## wurtzite AlN with Zn on 16.7% of the cation sites and Hf on 16.7% of the cation sites, (0001) film at -1% biaxial strain, one quasi-random Al32Zn8Hf8N48 cell, lowest unconstrained path found for polarization reversal in 48 formula units
DFT (PBEsol) results
remark: not checked against measurements
polarization reversal barrier: 77.0 meV per formula unit

## wurtzite AlN with Hf on 6.25% of the cation sites and compensating vacancies on 2.08% of the cation sites, (0001) film at +1% biaxial strain, one quasi-random Al44Hf3N48 cell, lowest unconstrained path found for polarization reversal in 48 formula units
r2SCAN meta-GGA results
remark: not checked against measurements
polarization reversal barrier: 74.1 meV per formula unit

## cerium-doped Hf0.5Zr0.5O2 in the polar Pca2_1 phase, Ce on 12.5% of cation sites, biaxially strained (0%) (001) film, single Hf14Zr14Ce4O64 SQS, coherent polarization reversal by exchange of the polar and nonpolar spacer layers
r2SCAN meta-GGA results
remark: not checked against measurements
polarization reversal barrier: 42.0 meV per formula unit
energy difference between the reversed and initial states at fixed dopant positions: 5.1 meV per formula unit
c-axis spontaneous polarization, half the polarization change on switching: 46.0 μC/cm²

## cation-deficient wurtzite AlN with 2.08% of cation sites vacant to compensate Si on 6.25% of cation sites, biaxially strained (-3%) (0001) film, single Al44Si3N48 SQS, coherent polarization reversal through the layered hexagonal phase
r2SCAN meta-GGA results
remark: not checked against measurements
polarization reversal barrier: 636.7 meV per formula unit
energy difference between the reversed and initial states at fixed dopant positions: -0.2 meV per formula unit
c-axis spontaneous polarization, half the polarization change on switching: 151.0 μC/cm²

## HfO2 (polar orthorhombic Pca2₁) doped with Lu on 6.25% of the cation sublattice and charge-balanced by vacancies on 1.56% of O sites, biaxially strained (-2%) (111) film, single Hf30Lu2O63 SQS, coherent polarization reversal by exchange of the polar and nonpolar spacer layers
r2SCAN+rVV10 results
remark: not checked against measurements
polarization reversal barrier: 61.9 meV per formula unit
energy difference between the reversed and initial states at fixed dopant positions: 15.2 meV per formula unit
c-axis spontaneous polarization, half the polarization change on switching: 53.9 μC/cm²
spontaneous polarization in the film thickness direction: 32.1 μC/cm²

## polar orthorhombic HfO2 (Pca2₁) with N on 3.12% of anion sites, charge-compensated by vacancies on 1.56% of O sites, (111) film, +2% biaxial, Hf32O61N2 cell, uniform reversal (polar and spacer layers interchange)
r2SCAN meta-GGA results
remark: not checked against measurements; another path to the same state is lower
polarization reversal barrier: 60.4 meV per formula unit

## polar orthorhombic Hf0.5Zr0.5O2 (space group Pca2_1) with 3.12% of the cations replaced by Ga and 3.12% by P, 0 GPa, one Hf15Zr15GaPO64 quasirandom supercell, spatially uniform +P to −P switching, cross-plane oxygen motion through Pbcm
DFT-LDA results
remark: not checked against measurements
polarization reversal barrier: 147.0 meV per formula unit
energy difference between the reversed and initial states at fixed dopant positions: 2.9 meV per formula unit
c-axis spontaneous polarization, half the polarization change on switching: 76.0 μC/cm²

## polar orthorhombic Hf0.5Zr0.5O2 (space group Pca2_1) with 12.5% of the cations replaced by La and 6.25% by Mo, fully relaxed, one Hf13Zr13La4Mo2O64 SQS, uniform switching through the tetragonal P4_2/nmc structure
DFT-LDA results
remark: not checked against measurements; probably an upper bound
polarization reversal barrier: 13.2 meV per formula unit

## polar orthorhombic HfO2 (space group Pca2_1) with 3.12% of the cations replaced by Ba and 3.12% by Mo, zero stress, single Hf30BaMoO64 SQS cell, homogeneous polarization switching with polar and spacer layers interchanged
DFT (PBEsol) results
remark: not checked against measurements; the band's highest image may be no saddle
polarization reversal barrier: 58.2 meV per formula unit

## polar orthorhombic ZrO2 (space group Pca2_1) with 3.12% of the cations replaced by Ge and 3.12% by Ce, unstressed, one Zr30GeCeO64 SQS, +P to −P along the lowest unconstrained path located, 32 f.u. switched
DFT (PBEsol) results
remark: not checked against measurements
polarization reversal barrier: 15.3 meV per formula unit

## ZrO2 (polar orthorhombic Pca2₁) doped with Zn on 3.12% of the cation sublattice and charge-balanced by vacancies on 1.56% of O sites, Zr31ZnO63 SQS (one configuration), (111) film strained biaxially by +2%, collective polarization reversal, o-t-o path
DFT (PBEsol) results
remark: not checked against measurements
polarization reversal barrier: 15.7 meV per formula unit
energy difference between the reversed and initial states at fixed dopant positions: 4.8 meV per formula unit
c-axis spontaneous polarization, half the polarization change on switching: 43.6 μC/cm²

## polar orthorhombic ZrO2 (space group Pca2_1) with 3.12% of the cations replaced by La and 3.12% by V, 0 GPa, one Zr30LaVO64 quasirandom supercell, spatially uniform +P to −P switching, cross-plane oxygen motion through Pbcm
r2SCAN meta-GGA results
remark: not checked against measurements
polarization reversal barrier: 136.2 meV per formula unit
energy difference between the reversed and initial states at fixed dopant positions: -0.4 meV per formula unit
c-axis spontaneous polarization, half the polarization change on switching: 73.7 μC/cm²

## Ca-substituted wurtzite Zn0.67Mg0.33O (8.33% cation-site substitution), fully relaxed, one Zn28Mg16Ca4O48 SQS, uniform switching through the layered hexagonal (P6_3/mmc) structure
HSE06 on r2SCAN+rVV10 geometries results
remark: not checked against measurements
polarization reversal barrier: 58.4 meV per formula unit

## polar orthorhombic (Pca21) Hf0.5Zr0.5O2 with Zn on 3.12% of the cation sites and compensating vacancies on 1.56% of the O sites, (111) film at 0% biaxial strain, one quasi-random Zr16Hf15ZnO63 cell, uniform polarization reversal through the tetragonal structure
DFT (PBEsol) results
remark: not checked against measurements
polarization reversal barrier: 44.9 meV per formula unit
energy difference between the reversed and initial states at fixed dopant positions: 9.4 meV per formula unit
c-axis spontaneous polarization, half the polarization change on switching: 49.8 μC/cm²

## Mg/Si co-substituted wurtzite AlN with cation-site fractions of 16.7% Mg and 16.7% Si, (0001) film, equibiaxial strain 0%, one SQS realization (Al32Mg8Si8N48), lowest unconstrained path found for polarization switching in 48 f.u.
DFT (PBEsol) results
remark: not checked against measurements
polarization reversal barrier: 84.8 meV per formula unit

## Ca/Ti co-substituted wurtzite AlN with cation-site fractions of 8.33% Ca and 8.33% Ti, biaxially strained (0%) (0001) film, single Al40Ca4Ti4N48 SQS, coherent polarization reversal through the layered hexagonal phase
DFT (PBEsol) results
remark: not checked against measurements
polarization reversal barrier: 322.0 meV per formula unit
energy difference between the reversed and initial states at fixed dopant positions: 13.8 meV per formula unit
c-axis spontaneous polarization, half the polarization change on switching: 125.6 μC/cm²

## Y-doped ferroelectric HfO2 (Pca21, 6.25% cation substitution, 1.56% of O sites vacant for charge compensation) with dopants filling adjacent (001) cation planes one after another, no applied stress, Hf30Y2O63 supercell, polarity inversion in 32 f.u. via the lowest-energy unconstrained route found
HSE06 on r2SCAN+rVV10 geometries results
remark: not checked against measurements
polarization reversal barrier: 51.3 meV per formula unit

## HfO2 (polar orthorhombic Pca2₁) doped with Mg on 6.25% of the cation sublattice and charge-balanced by vacancies on 3.12% of O sites, Hf30Mg2O62 SQS (one configuration), (111) film strained biaxially by 0%, collective polarization reversal, o-t-o path
DFT-LDA results
remark: not checked against measurements; the tetragonal structure is distorted
polarization reversal barrier: 42.7 meV per formula unit
energy difference between the reversed and initial states at fixed dopant positions: 3.7 meV per formula unit
c-axis spontaneous polarization, half the polarization change on switching: 48.8 μC/cm²

## Hf0.75Zr0.25O2 (polar orthorhombic Pca2₁) doped with Ba on 6.25% of the cation sublattice and charge-balanced by vacancies on 3.12% of O sites, 0 GPa, one Hf23Zr7Ba2O62 quasirandom supercell, spatially uniform +P to −P switching, cross-plane oxygen motion through Pbcm
r2SCAN meta-GGA results
remark: not checked against measurements
polarization reversal barrier: 138.9 meV per formula unit
energy difference between the reversed and initial states at fixed dopant positions: -3.3 meV per formula unit
c-axis spontaneous polarization, half the polarization change on switching: 62.2 μC/cm²

## polar o-phase ZrO2 (Pca21, No. 29) with S at an anion-site fraction of 1.56%, no applied stress, Zr32O63S supercell, polarity inversion in 32 f.u. via the lowest-energy unconstrained route found
r2SCAN+rVV10 results
remark: not checked against measurements; its saddle is one of uniform reversal
polarization reversal barrier: 43.6 meV per formula unit

## Ca/Zr co-substituted wurtzite AlN with cation-site fractions of 16.7% Ca and 16.7% Zr, biaxially strained (+2%) (0001) film, single Al32Ca8Zr8N48 SQS, coherent polarization reversal through the layered hexagonal phase
r2SCAN meta-GGA results
remark: not checked against measurements
polarization reversal barrier: 208.0 meV per formula unit
energy difference between the reversed and initial states at fixed dopant positions: -16.0 meV per formula unit
c-axis spontaneous polarization, half the polarization change on switching: 100.1 μC/cm²

## polar orthorhombic (Pca21) Hf0.5Zr0.5O2 with Mg on 3.12% of the cation sites and W on 3.12% of the cation sites, stress-free, one quasi-random Hf15Zr15MgWO64 cell, uniform polarization reversal through the tetragonal structure
r2SCAN+rVV10 results
remark: not checked against measurements; the tetragonal structure is no minimum here, so the path may pass by others
polarization reversal barrier: 54.3 meV per formula unit
energy difference between the reversed and initial states at fixed dopant positions: 0.0 meV per formula unit
c-axis spontaneous polarization, half the polarization change on switching: 53.2 μC/cm²

## HfO2 (polar orthorhombic Pca2₁) doped with Tb on 6.25% of the cation sublattice and charge-balanced by vacancies on 1.56% of O sites, unstressed, one Hf30Tb2O63 SQS, +P to −P along the lowest unconstrained path located, 32 f.u. switched
r2SCAN+rVV10 results
remark: not checked against measurements
polarization reversal barrier: 49.9 meV per formula unit

## orthorhombic Pca2_1 ZrO2:Mg (3.12% of cation sites) with compensating vacancies on 1.56% and additional uncompensated vacancies on 3.12% of the O sites, 0 GPa, one Zr31MgO61 quasirandom supercell, spatially uniform +P to −P switching, cross-plane oxygen motion through Pbcm
r2SCAN meta-GGA results
remark: not checked against measurements
polarization reversal barrier: 132.0 meV per formula unit
energy difference between the reversed and initial states at fixed dopant positions: 15.0 meV per formula unit
c-axis spontaneous polarization, half the polarization change on switching: 67.3 μC/cm²

## polar orthorhombic (Pca21) Hf0.5Zr0.5O2 with C on 3.12% of the anion sites and compensating vacancies on 3.12% of the O sites, stress-free, one quasi-random Hf16Zr16C2O60 cell, uniform polarization reversal with the polar and spacer layers swapping roles
r2SCAN meta-GGA results
remark: not checked against measurements
polarization reversal barrier: 48.0 meV per formula unit
energy difference between the reversed and initial states at fixed dopant positions: 40.0 meV per formula unit
c-axis spontaneous polarization, half the polarization change on switching: 44.5 μC/cm²

## B4 Zn0.67Mg0.33O with 2.08% S occupancy of the anion site, fully relaxed, one Zn32Mg16O47S SQS, uniform switching through the layered hexagonal (P6_3/mmc) structure
HSE06 on r2SCAN+rVV10 geometries results
remark: not checked against measurements
polarization reversal barrier: 81.6 meV per formula unit

## Y-substituted wurtzite AlN (8.33% cation-site substitution), (0001) film, equibiaxial strain +3%, one SQS realization (Al44Y4N48), lowest unconstrained path found for polarization switching in 48 f.u.
HSE06 on r2SCAN+rVV10 geometries results
remark: not checked against measurements
polarization reversal barrier: 59.7 meV per formula unit

## polar orthorhombic HfO2 (space group Pca2_1) with 6.25% of the cations replaced by Ba and 12.5% by Nb, zero stress, single Hf26Nb4Ba2O64 SQS cell, homogeneous polarization switching with polar and spacer layers interchanged
DFT (PBEsol) results
remark: not checked against measurements
polarization reversal barrier: 53.3 meV per formula unit
energy difference between the reversed and initial states at fixed dopant positions: -5.9 meV per formula unit
c-axis spontaneous polarization, half the polarization change on switching: 49.7 μC/cm²

## Zn/Zr co-substituted wurtzite AlN with cation-site fractions of 8.33% Zn and 8.33% Zr, (0001) film, equibiaxial strain 0%, one SQS realization (Al40Zn4Zr4N48), lowest unconstrained path found for polarization switching in 48 f.u.
HSE06 on r2SCAN+rVV10 geometries results
remark: not checked against measurements
polarization reversal barrier: 84.2 meV per formula unit

## titanium-doped Hf0.5Zr0.5O2 in the polar Pca2_1 phase, Ti on 12.5% of cation sites, (001) film, equibiaxial strain 0%, one SQS realization (Hf14Zr14Ti4O64), lowest unconstrained path found for polarization switching in 32 f.u.
r2SCAN meta-GGA results
remark: not checked against measurements
polarization reversal barrier: 26.1 meV per formula unit

## polar orthorhombic HfO2 (space group Pca2_1) with 6.25% of the cations replaced by Al and 3.12% by W, zero stress, single Hf29Al2WO64 SQS cell, homogeneous polarization switching with polar and spacer layers interchanged
DFT (PBEsol) results
remark: not checked against measurements
polarization reversal barrier: 49.2 meV per formula unit
energy difference between the reversed and initial states at fixed dopant positions: 10.1 meV per formula unit
c-axis spontaneous polarization, half the polarization change on switching: 48.7 μC/cm²

## ZrO2 (polar orthorhombic Pca2₁) doped with Mg on 6.25% of the cation sublattice and charge-balanced by vacancies on 3.12% of O sites, biaxially strained (+2%) (001) film, single Zr30Mg2O62 SQS, coherent polarization reversal by exchange of the polar and nonpolar spacer layers
DFT (PBEsol) results
remark: not checked against measurements
polarization reversal barrier: 21.7 meV per formula unit
energy difference between the reversed and initial states at fixed dopant positions: 16.1 meV per formula unit
c-axis spontaneous polarization, half the polarization change on switching: 38.1 μC/cm²